{"compound": "yttrium rhodium germanide (Y4Rh7Ge6)", "space_group": "Im-3m", "method": "DFT (r2SCAN)", "calculated density [g/cm³]": 8.60, "energy of cohesion [eV per atom]": 5.58, "density of states at the Fermi level [per eV per atom]": 0.514}